Computed values

Compound, Symmetry, Case, Method, Remark, Result
AlCu2S3, Cm, -, r²SCAN+SOC, -, density of states within about 0.4 eV of the Fermi energy 0.532 states/eV per atom
PdSiS3, C2/m, "point defect Fe_{Pd}, 1 out of 6", rVV10, -, net magnetic moment of the simulation cell (spin only) 2 μB; maximum atom-resolved spin moment 1.863 μB
Co8W2NbTa, P3m1, "neutral point defect Va_{Co} (site 2 of 4), relative to the pure elements, supercell of 36 atoms", r2SCAN meta-GGA, "doubtful: the cells may be in different spin or electronic states, so their differences needn't come from the stated change", defect formation enthalpy ΔH_f -1.5 eV
Cd5MgSTe5, P3m1, -, DD-RSH-CAM, -, theoretical largest E_g near the Fermi energy 1.865 eV; theoretical electronic gap between occupied and empty levels 1.865 eV
Rb2KTcO4, I-4, "(100) surface, 15.8 Å film", SCAN+rVV10, -, valence band maximum below the vacuum level 3.0 eV
AlNi7, Fm-3m, "neutral point defect Va_{Ni} (next to 12 Ni), Al-rich environment, 32 atoms per supercell", DFT (PBEsol), -, defect formation enthalpy ΔH_f 1.8 eV
In2ScYN4 (100), I-4m2, 7.1 Å slab, r2SCAN meta-GGA, -, mean distance to the closest neighbouring atom 2.261 Å; slab thickness d between the centres of the outermost atoms 4.779 Å; minimum nearest-neighbour distance 2.190 Å
Ru2ScLaO6, R3, -, OFR2, -, density of states within about 0.4 eV of the Fermi energy 0.485 states/eV per atom; spin polarization around the Fermi energy -53.05 %; maximum atom-resolved spin moment 0.816 μB
Cd5SSeTe3, Cm, "neutral point defect Va_{Cd} (next to 1 Se and 3 Te), relative to the pure elements, supercell of 30 atoms", r2SCAN meta-GGA, -, defect formation enthalpy ΔH_f 2.8 eV
AlNiPdRh, F-43m, "point defect Cu_{Ni}, 1 out of 8", r2SCAN meta-GGA, -, a 5.948 Å; average distance from the dopant site to its 8 nearest neighbors 2.580 Å; atomic volume change ΔΩ/Ω_0 0.368 %
CuSr2O2ClI, I4mm, "neutral point defect Va_{O}, 35 atoms per supercell", HSE06 hybrid DFT, -, density of states within about 0.4 eV of the Fermi energy 0.074 states/eV per atom
kotoite-type Co3B2O6, -, "point defect Al_{Co} (site 1 of 2), 1 out of 12", HISS, not the ground state, theoretical largest E_g near the Fermi energy 3.018 eV; theoretical electronic gap between occupied and empty levels 3.018 eV; net magnetic moment of the simulation cell (spin only) 32 μB; maximum atom-resolved spin moment 2.728 μB
FeRu3La2, R-3m, -, HSE06 hybrid DFT, -, density of states within about 0.4 eV of the Fermi energy 0.580 states/eV per atom; spin polarization around the Fermi energy -25.40 %; maximum atom-resolved spin moment 3.320 μB
SrCaPt, F-43m, "neutral Ca vacancy, 48-atom cell, from the pure elements", r2SCAN meta-GGA, doubtful, defect formation enthalpy ΔH_f 0.8 eV
GaIn2TeSe2, P3m1, -, r²SCAN+D3(BJ), -, formation enthalpy -0.6 eV atom⁻¹
Y2ZrSb3, I4/mmm, "P substituting for Sb (next to 2 Y and 4 Zr), 1 in 15", DFT-LDA, -, density of states within about 0.4 eV of the Fermi energy 0.289 states/eV per atom